Calculated properties

We ran HSE12s on NiTa$_2$O$_6$ [P4$_2$/mnm] (remark: doubtful: the k-points may have missed a band edge, or a crossing of bands) and found that its calculated energy gap is 4.6 eV. We ran HSE06 on a neutral N-on-Ru antisite (next to 2 C and 1 N) in Mo2Ru2CN [Pm] (36-atom cell, from the pure elements) (remark: doubtful: it includes the strain energy of another functional's geometry) and found that its E$_{form}$ is 1.8 eV. We ran PET-OMat-S (machine-learned potential) on the (110) surface of CsCaBr3 [Cmcm] (12.4 Å film) and found that its surface energy γ is 0.2 J m-2. We ran MACE-MPA-0 (machine-learned potential) on InGa$_2$BNP$_3$ [P1] and found that its formation energy is -0.1 eV atom⁻¹. When PbCdZn$_2$Se$_4$ [I-4] is calculated with r2SCAN, the average electron effective mass is 0.30 m_e. When a Nb atom occupying a Hf lattice site (site 2 of 3) in Hf$_6$C$_5$ [R-3m] (1 in 18) is calculated with HSE06, the electronic DOS in a window of about ±0.4 eV centered on the Fermi energy is 0.317 states/eV per atom. We ran BLYP on Ca substituting for Y in YAlO2S [P4mm] (25% Ca) and found that its calculated largest eigenvalue gap in the neighborhood of the Fermi level is 3.497 eV and its calculated HOMO-LUMO energy gap ΔE$_{HL}$ is 0.000 eV. When the Mg$_3$Sc$_4$Al (110) surface [P4/mmm] (9.9 Å film) is calculated with r2SCAN, the electronic DOS in a window of about ±0.2 eV centered on the Fermi energy is 1.191 states/eV per atom. When a neutral O vacancy (site 3 of 3) in BaCaHf2O6 [Imm2] (30-atom cell) is calculated with HSE06, the calculated largest eigenvalue gap in the neighborhood of the Fermi level is 3.597 eV and the calculated HOMO-LUMO energy gap ΔE$_{HL}$ is 1.901 eV. We ran r²SCAN+SOC on a neutral Se monovacancy (site 4 of 4) in PtSeTe [P3m1] (36-atom cell) and found that its electronic DOS in a window of about ±0.4 eV centered on the Fermi energy is 0.358 states/eV per atom. When the Rh$_2$AgGa$_2$ (100) surface [P4/mbm] (14.2 Å film) is calculated with r2SCAN, the electronic DOS in a window of about ±0.2 eV centered on the Fermi energy is 0.400 states/eV per atom. When an atomically thin sheet of Hf$_3$PtS$_8$ [P2/m] (1 layer) is calculated with rVV10, the electron affinity is 5.2 eV. We ran PBEsol on a neutral Mo monovacancy in a sheet of NbMoSe$_4$ (36-atom cell) and found that its electronic DOS in a window of about ±0.4 eV centered on the Fermi energy is 0.547 states/eV per atom. When TiCoSn [Pnma] is calculated with PBEsol, the compression modulus is 133 GPa. When a C atom occupying a B lattice site in Ta$_2$FeB$_2$ [P4/mbm] (1 in 12) is calculated with HSE12, the electronic DOS in a window of about ±0.4 eV centered on the Fermi energy is 0.188 states/eV per atom, the spin polarization P close to the Fermi level is -6.35 %, the total magnetization of the cell is 14.17 Bohr magnetons and the maximum site-projected spin moment is 2.874 Bohr magnetons. When a neutral O interstitial in Sr2CuP2O8 [C2/m] (26-atom cell) is calculated with PBEsol (remark: not the ground state), the total magnetization of the cell is 2 Bohr magnetons and the maximum site-projected spin moment is 0.628 Bohr magnetons.